formula; space group; case; theory; result; experimental value
TiTa2SiC4; R3m; -; PET-OMAD-S (machine-learned potential); formation energy per atom -0.42 eV atom⁻¹; -
HfZrAg; I4mm; -; RPA@r2SCAN; energy relative to the ordered P4/mmm structure -1.565 meV per atom; -
In4Al2P3As3; P3m1; -; DFT-r2SCAN; "mass density 4.565 g cm⁻³; average distance from each atom to its closest neighbor 2.488 Å; a 4.143 Å; cell parameter along the c axis 20.33 Å; average Al-site bond length (4 nearest neighbors) 2.462 Å"; -
In2NiAu3Sn3; P3m1; -; DFT (LDA); N(E) within ~0.2 eV of E_F 0.449 states/eV per atom; -
ErPO4; I41/amd; -; r2SCAN+SOC; computed E_gap 0.83 eV; -
stannite Cu2CdSiTe4; I-42m; -3% biaxial strain in the (100) plane; MACE-MPA-0 (machine-learned potential); "energy difference ΔE with respect to the unstrained lattice 8.606 meV per atom; average of the two in-plane principal stresses (tension taken as positive) -1.605 GPa"; -
Mg-Y-Cu compound MgY2Cu2; P4/mbm; -; DFT-r2SCAN; formation energy per atom -0.25 eV atom⁻¹; -
Nb; Cccm; -; r2SCAN+SOC; N(E) within ~0.2 eV of E_F 0.983 states/eV per atom; -
RuRhCo2Al4; I4/mmm; -1.5% biaxial strain in the (001) plane; SCAN+rVV10; N(E) within ~0.2 eV of E_F 0.238 states/eV per atom; -
Mo3ReS6Te2; Imm2; -1.5% biaxial strain in the (010) plane; r2SCAN+D3(BJ); "a 3.179 Å; b 26.13 Å; cell parameter along the c axis 5.535 Å; mass density 6.657 g cm⁻³; average distance from each atom to its closest neighbor 2.446 Å; distance from rhenium to the closest atom in its first coordination shell 2.402 Å"; -
strontium vanadium fluoride SrVF6; R-3m; -; DFT-HSE06; computed E_gap 3.23 eV; -
NaScSn2O6; R3; -; DFT-HSE06; "computed direct band gap 4.170 eV; direction-averaged hole mass m_h (harmonic mean) 3.188 m_e"; -
PtPdNi2SiGe3; Pm; -; DFT-r2SCAN; N(E) within ~0.2 eV of E_F 0.315 states/eV per atom; -
anatase TiO2; -; +1.5% [001]/[110] shear strain; DFT-r2SCAN; electron effective mass 0.63 m_e; unstrained TiO2 (anatase, I41/amd): electron mass 1 m_e (single crystal)
K2AlInSb2; Cm; -; TPSSh; volume per atom 35.1 Å3/atom; -
Ba-Cu-Sn-Bi compound Ba2Cu4Sn3Bi; P-4m2; +2% isotropic strain within the (100) plane; DFT-HSE06; "energy difference ΔE with respect to the unstrained lattice 5.718 meV per atom; average of the two in-plane principal stresses (tension taken as positive) 1.811 GPa"; -
Sc5Co4Ga; P4/mmm; +2.4% uniaxial strain along [100]; PBEsol+DMFT; computed E_gap 0.00 eV; -
La2Te2S; R-3m; -; HSE06+D3; volume per atom 35.6 Å3/atom; -
indium copper iron sulfide InCuFe2S4; I-42m; -; DFT-PBEsol; "mass density 4.601 g cm⁻³; average distance from each atom to its closest neighbor 2.276 Å; a 5.331 Å; cell parameter along the c axis 10.62 Å; average S-site bond length (4 nearest neighbors) 2.311 Å"; -
zinc-blende PbTe; -; -; DFT (LDA); computed direct band gap 1.016 eV; PbTe (rocksalt, Fm-3m): smallest direct gap 0.32 eV (300 K, direct)
AsSeBr; P63mc; -; r2SCAN+D3(BJ); volume per atom 25.7 Å3/atom; -
tantalum osmium silver oxide TaOsAgO6; P312; -; rMS-RPBEl; total magnetic moment per atom 0.22 Bohr magnetons per atom; -
C4H5ClN2O4; P21/c; -; DFT (LDA); computed E_gap 2.73 eV; -
lutetium rhenium carbide Lu2Re2C3; C2/m; -; SevenNet-l3i5 (machine-learned potential); "Voigt–Reuss–Hill shear modulus 70.22 GPa; Hill Young's modulus E_H 184.2 GPa; Poisson's ratio (Hill) 0.311; polycrystalline longitudinal elastic wave velocity v_l 4.392 km/s; S-wave velocity of the polycrystalline material 2.300 km/s; Debye temperature derived from elastic moduli 321.2 K"; -